Mo2Ta3W4 (P-3m1) was studied in EAM (force field), where its incompressibility equals 257 GPa.

A (010) slab of CaMg5Sn6 (C2/m) (slab thickness = 14.3 Å) was studied in DFT (r2SCAN), where its work function equals 3.8 eV.

Within optB88-vdW, Bi substituting for Sn (next to 1 Ge, 2 Si and 1 Sn) in Sn2GeSi2 (P-1) (1 in 12) is found to have a DOS within ~0.4 eV of EF of 0.175 states/eV per atom.

Within hybrid DFT (HSE06), Ge-site In (In_Ge) in Al4CoGe2Sc2 (I4/mmm) (site fraction 1/8) is found to have a DOS within ~0.4 eV of EF of 0.236 states/eV per atom.

Within r²SCAN+rVV10, a two-dimensional structure of F2NiS6 (C2/m) (1L nanosheet) (remark: not the ground state) is found to have an ionization energy of 5.9 eV.

A (010) slab of Cu3Ga8Pd2 (Cmmm) (slab thickness = 6.1 Å) was studied in DFT (r2SCAN), where its E_surf equals 1.2 J m⁻².

Within DFT-LDA, the neutral H interstitial (H_i) in GeMn2Ni (P4/mmm) (supercell size: 32 atoms, reference: pure elements) (remark: doubtful: it includes the strain energy of another functional's geometry) is found to have a formation enthalpy of -0.9 eV.

Al2NAs (Pmn21) was studied in DFT (r2SCAN), where its DOS within ~0.4 eV of EF equals 0.058 states/eV per atom.

Within DFT (r2SCAN), a (010) slab of CaMg2S3 (Immm) (slab thickness = 10.8 Å) is found to have a calculated lowest direct band-gap energy E_dir of 3.750 eV.

A neutral Si-on-Sn antisite defect (Si_Sn) (site 1 of 2) in Si6Sn (Cm) (simulation box of 42 atoms) was studied in DFT (PBEsol), where its mean radial shift ⟨Δr⟩ of the defect's first neighbours (negative if inward) equals -0.181 Å and its maximum host-atom displacement equals 0.205 Å.

Within PET-OMAD-S (machine-learned potential), Ta-site Li (Li_Ta) in S2Ta (R-3m) (site fraction 1/8) (remark: doubtful: it includes the strain energy of another functional's geometry) is found to have a substitutional energy of 1.8 eV.

Within rev-vdW-DF2, a two-dimensional structure of Cl6Cu2Mo (R-3) (1L nanosheet) is found to have a cleavage energy of 0.3 J m⁻².